Calculated properties

optB86b-vdW gives Th3N4 (thorium(IV) nitride) in No. 166 a formation energy per atom of -1.82 eV atom⁻¹. Experimentally, it has a formation enthalpy of -1315 kJ/mol (298 K).
LAK predicts that the Be-Os-Sn compound BeOsSn in No. 107 has a formation energy per atom of 0.10 eV atom⁻¹.